Calculated properties

Calculations on GeSi2 (P3m1, no. 156) with LDA yield a theoretical Eg (direct) of 1.023 eV.
With HSE06@PBE, we obtain for Al4N3F3 (C2, no. 5) a theoretical Eg (direct) of 4.493 eV.